First-principles data

According to transition-state theory on HSE06-D3(BJ)//r2SCAN+rVV10, (1-ethyl-1,4-cyclohexadiene)(ethylbenzene)ruthenium adsorbed on 2×1-reconstructed Si(100) with both atoms of each dimer terminated by one H apiece (A = 1.18 nm², P = 10 Pa) (remark: not checked against measurements) has a log10 of the equilibrium fractional coverage by the intact molecule, ignoring reactions (250 °C) of -7.7.
According to transition-state theory on HSE06-D3(BJ)//r2SCAN+rVV10, bis(cyclopentadienyl)dimethylhafnium adsorbed on methyl-functionalized amorphous SiO2 (model of SiOCH) with 2.8 Si-CH3/nm² and 1.4 OH/nm² (A = 1.45 nm², P = 10 Pa) (remark: not checked against measurements; one patch of a glass that a learned potential made; the slab may have a lower form) has a log10 of the equilibrium fractional coverage by the intact molecule, ignoring reactions (250 °C) of -6.6.
At the transition-state theory on rev-vdW-DF2//r2SCAN+rVV10 level, tricarbonyl(2,3-dimethylbutadiene)ruthenium adsorbed on a full inhibitor layer of butylphosphonic acid (bound by BuPO3H2 → PC4H10O3* + ½ H2; 5.7 per nm²) on clean Ru(0001) surface (A = 1.57 nm², P = 10 Pa) (remark: not checked against measurements; the reference layer relaxed to a lower form; with estimated vibrations) shows a log10 of the equilibrium fractional coverage by the intact molecule, ignoring reactions (250 °C) of -10.1.
At the transition-state theory on r2SCAN+rVV10 level, bis(cyclopentadienyl)ruthenium adsorbed on clean Cu(111) surface (A = 0.88 nm², P = 10 Pa) shows a log10 of the equilibrium fractional coverage by the intact molecule, ignoring reactions (250 °C) of -4.8.
According to transition-state theory on HSE06-D3(BJ)//r2SCAN+rVV10, H2 adsorbed on hydroxylated monoclinic ZrO2(-111), with 4.5 bridging OH per nm², carrying the product of O-H* + RuO4 → O-RuO3(OH)* (A = 1.33 nm², P = 10 Pa) (remark: not checked against measurements) has a log10 of the equilibrium fractional coverage by the intact molecule, ignoring reactions (250 °C) of -8.1.
At the transition-state theory on rev-vdW-DF2//r2SCAN+rVV10 level, MoO2Cl2 adsorbed on a full inhibitor layer of butylamine (bound by BuNH2 → C4H11N*; 1.7 per nm²) on a-Si3N4 with 4.3 NH2/nm² and 4.3 NH/nm² (A = 1.16 nm², P = 10 Pa) (remark: not checked against measurements; one patch of a glass that a learned potential made; the slab has a lower form; with estimated vibrations) shows a log10 of the equilibrium fractional coverage by the intact molecule, ignoring reactions (400 °C) of -1.2.
At the transition-state theory on optB88-vdW//r2SCAN+rVV10 level, bis(ethylcyclopentadienyl)ruthenium adsorbed on a full inhibitor layer of 1,2,4-triazole (bound by triazole → C2H2N3* + ½ H2; 5.6 per nm²) on bare TiN(100) slab (A = 1.78 nm², P = 10 Pa) (remark: not checked against measurements; with estimated vibrations) shows a log10 of the equilibrium fractional coverage by the intact molecule, ignoring reactions (250 °C) of -3.7.
According to transition-state theory on optB88-vdW//r2SCAN+rVV10, tetrakis(dimethylamido)hafnium adsorbed on a full inhibitor layer of (dimethylamino)trimethylsilane (bound by SiMe3(NMe2) + H* → SiC3H9* + C2H7N; 3.4 per nm²), less one molecule per cell, on non-crystalline InGaZnO4 with 6.9 surface OH groups per square nanometer (A = 1.16 nm², P = 10 Pa) (remark: not checked against measurements; one patch of a glass that a learned potential made; the slab has a lower form; with estimated vibrations) has a log10 of the equilibrium fractional coverage by the intact molecule, ignoring reactions (250 °C) of -5.8.
According to transition-state theory on ωB97M-V//r2SCAN+rVV10, (cyclopentadienyl)trimethoxohafnium adsorbed on amorphous Al2O3 with 7.2 OH per nm² (1.11 nm² cell, gas at 10 Pa) (remark: not checked against measurements; one patch of a glass that a learned potential made; the slab has a lower form) has a log10 of the equilibrium fractional coverage by the intact molecule, ignoring reactions (250 °C) of -0.1.
According to transition-state theory on rev-vdW-DF2//r2SCAN+rVV10, H2 adsorbed on a full inhibitor layer of (dimethylamino)trimethylsilane (bound by SiMe3(NMe2) + H* → SiC3H9* + C2H7N; 2.5 per nm²) on amorphous HfO2 with 6.7 OH per nm² (1.19 nm² cell, gas at 10 Pa) (remark: r2SCAN+rVV10 missed its lab check on layers' densities and losses; one patch of a glass that a learned potential made) has a log10 of the equilibrium fractional coverage by the intact molecule, ignoring reactions (250 °C) of -7.8.
At the transition-state theory on r2SCAN+rVV10 level, bis(tert-butylimido)bis(dimethylamido)molybdenum adsorbed on a full inhibitor layer of ethanol (bound by EtOH → C2H5O* + ½ H2; 5.9 per nm²), less one molecule per cell, on bare Mo(110) (1.54 nm² cell, gas at 10 Pa) (remark: not checked against measurements; the reference layer relaxed to a lower form; with estimated vibrations) shows a log10 of the equilibrium fractional coverage by the intact molecule, ignoring reactions (250 °C) of -9.3.
According to transition-state theory on ωB97M-V//r2SCAN+rVV10, H2O adsorbed on a full inhibitor layer of acetylacetone (enol) (bound by Hacac + OH* → C5H7O2* + H2O; 2.0 per nm²) on non-crystalline TiO2 with 4.1 surface OH groups per square nanometer (A = 1.46 nm², P = 10 Pa) (remark: r2SCAN+rVV10 missed its lab check on layers' densities and losses; one patch of a glass that a learned potential made) has a log10 of the equilibrium fractional coverage by the intact molecule, ignoring reactions (250 °C) of -6.1.